First-principles data

gaseous SiMe2Br, name: bromodimethylsilicon; G0W0@ωB97X-D3(BJ)//ωB97X-D3(BJ) (remark: not checked against measurements); binding energy of occupied level 13 (counted from the highest, with levels of like energy grouped) 23.1 eV; binding energy of occupied level 14 (counted from the highest, with levels of like energy grouped) 24.0 eV
gaseous Mn(CO)5, name: pentacarbonylmanganese; G0W0@ωB97X-D3(BJ)//ωB97X-D3(BJ) (remark: not checked against measurements); binding energy of occupied level 13 (counted from the highest, with levels of like energy grouped) 19.0 eV; binding energy of occupied level 14 (counted from the highest, with levels of like energy grouped) 19.2 eV; binding energy of occupied level 15 (counted from the highest, with levels of like energy grouped) 19.9 eV; binding energy of occupied level 16 (counted from the highest, with levels of like energy grouped) 35.0 eV
gaseous RhF3, name: rhodium trifluoride; G0W0@ωB97X-D3(BJ)//ωB97X-D3(BJ) (remark: not checked against measurements); binding energy of occupied level 13 (counted from the highest, with levels of like energy grouped) 17.3 eV; binding energy of occupied level 14 (counted from the highest, with levels of like energy grouped) 18.0 eV; binding energy of occupied level 15 (counted from the highest, with levels of like energy grouped) 18.0 eV; binding energy of occupied level 16 (counted from the highest, with levels of like energy grouped) 18.4 eV; binding energy of occupied level 17 (counted from the highest, with levels of like energy grouped) 35.8 eV; binding energy of occupied level 18 (counted from the highest, with levels of like energy grouped) 36.8 eV
gaseous CoI(CO), name: carbonyliodocobalt; G0W0@ωB97X-D3(BJ)//ωB97X-D3(BJ) (remark: not checked against measurements); binding energy of occupied level 13 (counted from the highest, with levels of like energy grouped) 17.3 eV; binding energy of occupied level 14 (counted from the highest, with levels of like energy grouped) 20.0 eV; binding energy of occupied level 15 (counted from the highest, with levels of like energy grouped) 20.0 eV; binding energy of occupied level 16 (counted from the highest, with levels of like energy grouped) 20.3 eV; binding energy of occupied level 17 (counted from the highest, with levels of like energy grouped) 36.3 eV
gaseous Ir(acac)(CO), name: (acetylacetonato)(carbonyl)iridium; G0W0@ωB97X-D3(BJ)//ωB97X-D3(BJ) (remark: not checked against measurements); binding energy of occupied level 13 (counted from the highest, with levels of like energy grouped) 14.9 eV; binding energy of occupied level 14 (counted from the highest, with levels of like energy grouped) 15.2 eV; binding energy of occupied level 15 (counted from the highest, with levels of like energy grouped) 15.3 eV; binding energy of occupied level 16 (counted from the highest, with levels of like energy grouped) 15.4 eV; binding energy of occupied level 17 (counted from the highest, with levels of like energy grouped) 15.6 eV; binding energy of occupied level 18 (counted from the highest, with levels of like energy grouped) 16.7 eV
gaseous AuI2, name: gold diiodide; G0W0@ωB97X-D3(BJ)//ωB97X-D3(BJ) (remark: not checked against measurements); binding energy of occupied level 13 (counted from the highest, with levels of like energy grouped) 14.0 eV; binding energy of occupied level 14 (counted from the highest, with levels of like energy grouped) 20.9 eV; binding energy of occupied level 15 (counted from the highest, with levels of like energy grouped) 21.5 eV
gaseous HfEtCl2, name: dichloro(ethyl)hafnium; G0W0@ωB97X-D3(BJ)//ωB97X-D3(BJ) (remark: not checked against measurements); binding energy of occupied level 13 (counted from the highest, with levels of like energy grouped) 24.5 eV
gaseous MnOBr2, name: dibromooxomanganese; G0W0@ωB97X-D3(BJ)//ωB97X-D3(BJ) (remark: not checked against measurements); binding energy of occupied level 13 (counted from the highest, with levels of like energy grouped) 13.7 eV; binding energy of occupied level 14 (counted from the highest, with levels of like energy grouped) 14.2 eV; binding energy of occupied level 15 (counted from the highest, with levels of like energy grouped) 14.4 eV; binding energy of occupied level 16 (counted from the highest, with levels of like energy grouped) 14.6 eV; binding energy of occupied level 17 (counted from the highest, with levels of like energy grouped) 14.9 eV; binding energy of occupied level 18 (counted from the highest, with levels of like energy grouped) 15.1 eV
gaseous SiMe2(OSiMe3), name: dimethyl(trimethylsiloxo)silicon; G0W0@ωB97X-D3(BJ)//ωB97X-D3(BJ) (remark: not checked against measurements); binding energy of occupied level 13 (counted from the highest, with levels of like energy grouped) 17.7 eV; binding energy of occupied level 14 (counted from the highest, with levels of like energy grouped) 22.1 eV; binding energy of occupied level 15 (counted from the highest, with levels of like energy grouped) 22.8 eV; binding energy of occupied level 16 (counted from the highest, with levels of like energy grouped) 30.0 eV
gaseous Rh(allyl)2, name: bis(allyl)rhodium; G0W0@ωB97X-D3(BJ)//ωB97X-D3(BJ) (remark: not checked against measurements); binding energy of occupied level 13 (counted from the highest, with levels of like energy grouped) 13.2 eV; binding energy of occupied level 14 (counted from the highest, with levels of like energy grouped) 13.8 eV; binding energy of occupied level 15 (counted from the highest, with levels of like energy grouped) 14.6 eV; binding energy of occupied level 16 (counted from the highest, with levels of like energy grouped) 16.2 eV; binding energy of occupied level 17 (counted from the highest, with levels of like energy grouped) 18.5 eV; binding energy of occupied level 18 (counted from the highest, with levels of like energy grouped) 21.5 eV
gaseous Fe(chd)(CO)3, name: tricarbonyl(1,3-cyclohexadiene)iron; G0W0@ωB97X-D3(BJ)//ωB97X-D3(BJ) (remark: not checked against measurements); binding energy of occupied level 13 (counted from the highest, with levels of like energy grouped) 15.0 eV; binding energy of occupied level 14 (counted from the highest, with levels of like energy grouped) 15.6 eV; binding energy of occupied level 15 (counted from the highest, with levels of like energy grouped) 15.8 eV; binding energy of occupied level 16 (counted from the highest, with levels of like energy grouped) 16.0 eV; binding energy of occupied level 17 (counted from the highest, with levels of like energy grouped) 16.3 eV; binding energy of occupied level 18 (counted from the highest, with levels of like energy grouped) 16.7 eV
gaseous BMe2(hfac), name: (hexafluoroacetylacetonato)dimethylborane; G0W0@ωB97X-D3(BJ)//ωB97X-D3(BJ); binding energy of occupied level 13 (counted from the highest, with levels of like energy grouped) 16.9 eV; binding energy of occupied level 14 (counted from the highest, with levels of like energy grouped) 17.3 eV; binding energy of occupied level 15 (counted from the highest, with levels of like energy grouped) 17.5 eV; binding energy of occupied level 16 (counted from the highest, with levels of like energy grouped) 17.8 eV; binding energy of occupied level 17 (counted from the highest, with levels of like energy grouped) 18.5 eV; binding energy of occupied level 18 (counted from the highest, with levels of like energy grouped) 19.3 eV
gaseous GeF2(NH2), name: amidodifluorogermanium; G0W0@ωB97X-D3(BJ)//ωB97X-D3(BJ) (remark: not checked against measurements); binding energy of occupied level 13 (counted from the highest, with levels of like energy grouped) 27.7 eV; binding energy of occupied level 14 (counted from the highest, with levels of like energy grouped) 35.9 eV; binding energy of occupied level 15 (counted from the highest, with levels of like energy grouped) 36.4 eV
gaseous Fe(allyl), name: (allyl)iron; G0W0@ωB97X-D3(BJ)//ωB97X-D3(BJ) (remark: not checked against measurements; a ground state's spin is unsure); binding energy of occupied level 13 (counted from the highest, with levels of like energy grouped) 13.6 eV; binding energy of occupied level 14 (counted from the highest, with levels of like energy grouped) 13.6 eV; binding energy of occupied level 15 (counted from the highest, with levels of like energy grouped) 13.8 eV; binding energy of occupied level 16 (counted from the highest, with levels of like energy grouped) 14.9 eV; binding energy of occupied level 17 (counted from the highest, with levels of like energy grouped) 15.0 eV; binding energy of occupied level 18 (counted from the highest, with levels of like energy grouped) 16.5 eV
gaseous MoCl(PMe3)2, name: chlorobis(trimethylphosphine)molybdenum; G0W0@ωB97X-D3(BJ)//ωB97X-D3(BJ) (remark: not checked against measurements); binding energy of occupied level 13 (counted from the highest, with levels of like energy grouped) 12.1 eV; binding energy of occupied level 14 (counted from the highest, with levels of like energy grouped) 13.9 eV; binding energy of occupied level 15 (counted from the highest, with levels of like energy grouped) 14.2 eV; binding energy of occupied level 16 (counted from the highest, with levels of like energy grouped) 14.5 eV; binding energy of occupied level 17 (counted from the highest, with levels of like energy grouped) 15.0 eV; binding energy of occupied level 18 (counted from the highest, with levels of like energy grouped) 15.4 eV
gaseous Si(NMe2)2(OiPr), name: bis(dimethylamido)(isopropoxo)silicon; G0W0@ωB97X-D3(BJ)//ωB97X-D3(BJ) (remark: not checked against measurements); binding energy of occupied level 13 (counted from the highest, with levels of like energy grouped) 15.3 eV; binding energy of occupied level 14 (counted from the highest, with levels of like energy grouped) 15.5 eV; binding energy of occupied level 15 (counted from the highest, with levels of like energy grouped) 16.1 eV; binding energy of occupied level 16 (counted from the highest, with levels of like energy grouped) 16.4 eV; binding energy of occupied level 17 (counted from the highest, with levels of like energy grouped) 17.4 eV; binding energy of occupied level 18 (counted from the highest, with levels of like energy grouped) 19.4 eV
gaseous SiMe2(CF3), name: dimethyl(trifluoromethyl)silicon; G0W0@ωB97X-D3(BJ)//ωB97X-D3(BJ) (remark: not checked against measurements); binding energy of occupied level 13 (counted from the highest, with levels of like energy grouped) 15.5 eV; binding energy of occupied level 14 (counted from the highest, with levels of like energy grouped) 16.0 eV; binding energy of occupied level 15 (counted from the highest, with levels of like energy grouped) 16.4 eV; binding energy of occupied level 16 (counted from the highest, with levels of like energy grouped) 19.4 eV; binding energy of occupied level 17 (counted from the highest, with levels of like energy grouped) 19.6 eV; binding energy of occupied level 18 (counted from the highest, with levels of like energy grouped) 22.8 eV
gaseous ZrCl2(OMe)2, name: dichlorodimethoxozirconium; G0W0@ωB97X-D3(BJ)//ωB97X-D3(BJ) (remark: not checked against measurements); binding energy of occupied level 13 (counted from the highest, with levels of like energy grouped) 38.1 eV
gaseous IrCl(PF3)2, name: chlorobis(trifluorophosphine)iridium; G0W0@ωB97X-D3(BJ)//ωB97X-D3(BJ) (remark: not checked against measurements); binding energy of occupied level 13 (counted from the highest, with levels of like energy grouped) 19.2 eV; binding energy of occupied level 14 (counted from the highest, with levels of like energy grouped) 19.9 eV; binding energy of occupied level 15 (counted from the highest, with levels of like energy grouped) 20.2 eV; binding energy of occupied level 16 (counted from the highest, with levels of like energy grouped) 20.4 eV; binding energy of occupied level 17 (counted from the highest, with levels of like energy grouped) 23.2 eV; binding energy of occupied level 18 (counted from the highest, with levels of like energy grouped) 23.5 eV
gaseous EtCpH, name: 1-ethylcyclopentadiene; G0W0@ωB97X-D3(BJ)//ωB97X-D3(BJ); binding energy of occupied level 13 (counted from the highest, with levels of like energy grouped) 17.3 eV; binding energy of occupied level 14 (counted from the highest, with levels of like energy grouped) 18.1 eV
gaseous Ru(MeCp)H, name: hydrido(methylcyclopentadienyl)ruthenium; G0W0@ωB97X-D3(BJ)//ωB97X-D3(BJ) (remark: not checked against measurements); binding energy of occupied level 13 (counted from the highest, with levels of like energy grouped) 17.1 eV; binding energy of occupied level 14 (counted from the highest, with levels of like energy grouped) 18.0 eV; binding energy of occupied level 15 (counted from the highest, with levels of like energy grouped) 18.3 eV; binding energy of occupied level 16 (counted from the highest, with levels of like energy grouped) 21.7 eV; binding energy of occupied level 17 (counted from the highest, with levels of like energy grouped) 22.8 eV; binding energy of occupied level 18 (counted from the highest, with levels of like energy grouped) 24.1 eV
gaseous SeMe(NiPr2), name: (diisopropylamido)(methyl)selenium; G0W0@ωB97X-D3(BJ)//ωB97X-D3(BJ); binding energy of occupied level 13 (counted from the highest, with levels of like energy grouped) 15.7 eV; binding energy of occupied level 14 (counted from the highest, with levels of like energy grouped) 16.3 eV; binding energy of occupied level 15 (counted from the highest, with levels of like energy grouped) 17.8 eV; binding energy of occupied level 16 (counted from the highest, with levels of like energy grouped) 19.3 eV
gaseous SiCl3(hmds), name: (bis(trimethylsilyl)amino)trichlorosilane; G0W0@ωB97X-D3(BJ)//ωB97X-D3(BJ); binding energy of occupied level 13 (counted from the highest, with levels of like energy grouped) 15.1 eV; binding energy of occupied level 14 (counted from the highest, with levels of like energy grouped) 15.7 eV; binding energy of occupied level 15 (counted from the highest, with levels of like energy grouped) 16.8 eV; binding energy of occupied level 16 (counted from the highest, with levels of like energy grouped) 17.6 eV
gaseous InMe(CF3), name: methyl(trifluoromethyl)indium; G0W0@ωB97X-D3(BJ)//ωB97X-D3(BJ) (remark: not checked against measurements); binding energy of occupied level 13 (counted from the highest, with levels of like energy grouped) 22.2 eV; binding energy of occupied level 14 (counted from the highest, with levels of like energy grouped) 22.4 eV; binding energy of occupied level 15 (counted from the highest, with levels of like energy grouped) 24.9 eV; binding energy of occupied level 16 (counted from the highest, with levels of like energy grouped) 37.1 eV; binding energy of occupied level 17 (counted from the highest, with levels of like energy grouped) 39.6 eV
gaseous ZrF(NMe2)2, name: bis(dimethylamido)fluorozirconium; G0W0@ωB97X-D3(BJ)//ωB97X-D3(BJ) (remark: not checked against measurements); binding energy of occupied level 13 (counted from the highest, with levels of like energy grouped) 15.5 eV; binding energy of occupied level 14 (counted from the highest, with levels of like energy grouped) 15.6 eV; binding energy of occupied level 15 (counted from the highest, with levels of like energy grouped) 16.1 eV; binding energy of occupied level 16 (counted from the highest, with levels of like energy grouped) 20.0 eV; binding energy of occupied level 17 (counted from the highest, with levels of like energy grouped) 23.0 eV; binding energy of occupied level 18 (counted from the highest, with levels of like energy grouped) 27.2 eV
gaseous RuO2Br2, name: dibromodioxoruthenium; G0W0@ωB97X-D3(BJ)//ωB97X-D3(BJ) (remark: not checked against measurements); binding energy of occupied level 13 (counted from the highest, with levels of like energy grouped) 24.5 eV; binding energy of occupied level 14 (counted from the highest, with levels of like energy grouped) 29.5 eV; binding energy of occupied level 15 (counted from the highest, with levels of like energy grouped) 30.4 eV
gaseous SeO2Cl, name: chlorodioxoselenium; G0W0@ωB97X-D3(BJ)//ωB97X-D3(BJ) (remark: not checked against measurements); binding energy of occupied level 13 (counted from the highest, with levels of like energy grouped) 16.7 eV; binding energy of occupied level 14 (counted from the highest, with levels of like energy grouped) 20.9 eV; binding energy of occupied level 15 (counted from the highest, with levels of like energy grouped) 21.6 eV; binding energy of occupied level 16 (counted from the highest, with levels of like energy grouped) 26.6 eV; binding energy of occupied level 17 (counted from the highest, with levels of like energy grouped) 30.3 eV; binding energy of occupied level 18 (counted from the highest, with levels of like energy grouped) 31.1 eV
gaseous TiCl2(OtBu), name: (tert-butoxo)dichlorotitanium; G0W0@ωB97X-D3(BJ)//ωB97X-D3(BJ) (remark: not checked against measurements); binding energy of occupied level 13 (counted from the highest, with levels of like energy grouped) 14.6 eV; binding energy of occupied level 14 (counted from the highest, with levels of like energy grouped) 16.0 eV; binding energy of occupied level 15 (counted from the highest, with levels of like energy grouped) 16.6 eV; binding energy of occupied level 16 (counted from the highest, with levels of like energy grouped) 19.1 eV; binding energy of occupied level 17 (counted from the highest, with levels of like energy grouped) 23.0 eV; binding energy of occupied level 18 (counted from the highest, with levels of like energy grouped) 24.0 eV
gaseous RuCl2(CO)2, name: dicarbonyldichlororuthenium; G0W0@ωB97X-D3(BJ)//ωB97X-D3(BJ) (remark: not checked against measurements); binding energy of occupied level 13 (counted from the highest, with levels of like energy grouped) 24.2 eV; binding energy of occupied level 14 (counted from the highest, with levels of like energy grouped) 36.1 eV
gaseous Hf(OMe)4(py), name: tetramethoxo(pyridine)hafnium; G0W0@ωB97X-D3(BJ)//ωB97X-D3(BJ) (remark: not checked against measurements); binding energy of occupied level 13 (counted from the highest, with levels of like energy grouped) 14.8 eV; binding energy of occupied level 14 (counted from the highest, with levels of like energy grouped) 14.8 eV; binding energy of occupied level 15 (counted from the highest, with levels of like energy grouped) 15.0 eV; binding energy of occupied level 16 (counted from the highest, with levels of like energy grouped) 15.2 eV; binding energy of occupied level 17 (counted from the highest, with levels of like energy grouped) 16.6 eV; binding energy of occupied level 18 (counted from the highest, with levels of like energy grouped) 16.6 eV
gaseous AsMe2(NEtMe), name: (ethylmethylamino)dimethylarsine; G0W0@ωB97X-D3(BJ)//ωB97X-D3(BJ); binding energy of occupied level 13 (counted from the highest, with levels of like energy grouped) 15.8 eV; binding energy of occupied level 14 (counted from the highest, with levels of like energy grouped) 17.7 eV; binding energy of occupied level 15 (counted from the highest, with levels of like energy grouped) 19.7 eV
gaseous MoCp(CO)(NO), name: carbonyl(cyclopentadienyl)(nitrosyl)molybdenum; G0W0@ωB97X-D3(BJ)//ωB97X-D3(BJ) (remark: not checked against measurements); binding energy of occupied level 13 (counted from the highest, with levels of like energy grouped) 18.1 eV; binding energy of occupied level 14 (counted from the highest, with levels of like energy grouped) 18.5 eV; binding energy of occupied level 15 (counted from the highest, with levels of like energy grouped) 20.7 eV; binding energy of occupied level 16 (counted from the highest, with levels of like energy grouped) 23.1 eV; binding energy of occupied level 17 (counted from the highest, with levels of like energy grouped) 27.4 eV; binding energy of occupied level 18 (counted from the highest, with levels of like energy grouped) 33.6 eV